Simulation summary

formula & system & theory & remark & result \\
\hline
initially bare TiN(100), with N replaced by 2 O at 2.8 per nm² & recoil ejection of O from the surface, outermost O coordinated to 1 Ti of the surface, one run after a 8.519 eV kick straight out along the normal, lateral cell area 0.71 nm², 0 K & r²SCAN molecular dynamics & - & magnetic moment within the O's atomic spheres (at 5.66 fs) 0.00 μB; magnetic moment within the O's atomic spheres (at 12.96 fs) 0.93 μB; magnetic moment within the O's atomic spheres (at 20.58 fs) 1.06 μB; magnetic moment within the O's atomic spheres (at 31.89 fs) 1.18 μB; magnetic moment within the O's atomic spheres (at 45.88 fs) 1.23 μB; magnetic moment within the O's atomic spheres (at 59.19 fs) 1.27 μB \\
Si$_{0.5}$Ge$_{0.5}$(100) (2×1), H-capped on every dimer atom, with 6.5 nm⁻² of extra O added & recoil ejection of O from the surface, θ = 0° kick along the outward normal to O, 11.4 eV, anchored by 1 O-Ge and 1 O-Si bonds, 1.23 Å below the highest atom, 1.22 nm² cell, 0 K, single trajectory & r²SCAN molecular dynamics & - & magnetic moment within the O's atomic spheres (at 4.67 fs) 0.00 μB; magnetic moment within the O's atomic spheres (at 9.81 fs) 0.00 μB; magnetic moment within the O's atomic spheres (at 14.9 fs) 0.50 μB; magnetic moment within the O's atomic spheres (at 22.41 fs) 0.69 μB; magnetic moment within the O's atomic spheres (at 31.24 fs) 1.10 μB; magnetic moment within the O's atomic spheres (at 44.22 fs) 1.19 μB \\
initially clean Al(110) surface with O at a coverage of 2.2 × 10¹⁴ cm⁻² & recoil ejection of O from the surface, 9.691 eV primary knock-on atom O in the topmost position, 3 O–Al bonds to the slab, directed along the normal toward vacuum, 0.90 nm² cell, 0 K, one simulation & r²SCAN molecular dynamics & - & magnetic moment within the O's atomic spheres (at 5.07 fs) 0.00 μB; magnetic moment within the O's atomic spheres (at 10.69 fs) 0.00 μB; magnetic moment within the O's atomic spheres (at 16.22 fs) 0.00 μB; magnetic moment within the O's atomic spheres (at 24.2 fs) 0.98 μB; magnetic moment within the O's atomic spheres (at 33.48 fs) 1.12 μB; magnetic moment within the O's atomic spheres (at 44.23 fs) 1.23 μB \\
rearranged form of amorphous Al2O3 with F & recoil ejection of O from the surface, kick along the outward normal to the O atom, which has 2 O-Al bonds to the surface and lies 2.28 Å below the highest atom, 1.11 nm² cell at 0 K, one trajectory after a recoil of 10.96 eV & r²SCAN molecular dynamics & a learned potential made the glass & magnetic moment within the O's atomic spheres (at 4.78 fs) 0.00 μB; magnetic moment within the O's atomic spheres (at 10.21 fs) 0.00 μB; magnetic moment within the O's atomic spheres (at 15.92 fs) 0.00 μB; magnetic moment within the O's atomic spheres (at 25.48 fs) 1.20 μB; magnetic moment within the O's atomic spheres (at 38.09 fs) 1.34 μB; magnetic moment within the O's atomic spheres (at 57.62 fs) 1.46 μB \\